## amorphous SiO2 with 4.1 OH per nm², F atom (in F4W; bonded to W; one of 4 alike) of the adsorbed product of the step O-H* + O-WF5* → (O)2WF4* + HF (earlier: WF6 binds at O-H and loses F as HF), coverage 0.69 per nm²
r²SCAN+rVV10 results
remark: one small patch, and a learned potential made the glass; the surface is metastable, as it has a lower form; the product may have lower forms
bonded F–W distance: 1.87 Å
perpendicular height above the outermost heavy atom of the adsorbate-free substrate: -1.5 Å

## AlN(101̄0) with one NH₂ adsorbed at each top-layer Al site and one H at each top-layer N site, F atom (in F5W; bonded to W) of the adsorbed product of the step N-H* + WF6 → N-WF5* + HF, adsorbate coverage of 1.08 per nm²
r²SCAN+rVV10 results
remark: the product may have lower forms
bonded F–W distance: 1.93 Å
perpendicular height above the outermost heavy atom of the adsorbate-free substrate: 2.9 Å

## pristine monoclinic ZrO₂(1̄11), F atom (in F5W; bonded to W; 1.3 Å above the adsorbate-free surface's top heavy atom) of reacted WF6 (split into F5W (on O and Zr) and F (on Zr)), adsorbate coverage of 0.75 per nm²
r²SCAN+rVV10 results
remark: other products may be lower
bonded F–W distance: 1.86 Å

## bare RuAl(110), F atom (in F4W; bonded to W; one of 2 alike) of reacted WF6 (split into F4W (on Al and Ru) and 2 × F (on Al and Ru)), coverage 1.00 per nm²
r²SCAN+rVV10 results
remark: other products may be lower
bonded F–W distance: 1.86 Å
perpendicular height above the outermost heavy atom of the adsorbate-free substrate: 3.0 Å

## bare TiN(100), F atom (bonded to W; one of 2 alike) of intact adsorbed WF6, coverage 0.86 per nm²
r²SCAN+rVV10 results
bonded F–W distance: 1.89 Å
perpendicular height above the outermost heavy atom of the adsorbate-free substrate: 3.9 Å

## gaseous tungsten hexafluoride (WF6), F atom (bonded to W; one of 6 alike), free molecule
r²SCAN+rVV10 results
bonded F–W distance: 1.84 Å

## clean NiAl(110), F atom (in F5W; bonded to W; one of 2 alike) of reacted WF6 (split into F5W (on Al and Ni) and F (on Al)), adsorbate coverage of 1.08 per nm²
r²SCAN+rVV10 results
remark: other products may be lower
bonded F–W distance: 1.85 Å
perpendicular height above the outermost heavy atom of the adsorbate-free substrate: 2.9 Å

## clean a-InGaZnO₄ slab, F atom (bonded to W; one of 4 alike) of intact adsorbed WF6, adsorbate coverage of 0.86 per nm²
r²SCAN+rVV10 results
remark: one small patch, and a learned potential made the glass; partly dissociated, with a bond stretched by over 18%; a bond of the surface opens
bonded F–W distance: 1.84 Å
perpendicular height above the outermost heavy atom of the adsorbate-free substrate: 2.3 Å

## hydroxylated (0001) surface of α-Al₂O₃ with a bridging OH density of 15.3 nm⁻², F atom (bonded to W; accepting an H bond from O; one of 4 alike) of intact adsorbed WOF4, adsorbate coverage of 0.73 per nm²
r²SCAN+rVV10 results
bonded F–W distance: 1.86 Å
H···A hydrogen-bond length (accepted from O): 1.91 Å
perpendicular height above the outermost heavy atom of the adsorbate-free substrate: 2.4 Å